We ran r2SCAN meta-GGA on YAlGe (P63/mmc) and found that its density is 5.02 g cm⁻³, its energy relative to competing phases is 61 meV per atom, its energy of cohesion is 4.53 eV per atom and its total density of states (TDOS) at EF is 0.18 per eV per atom.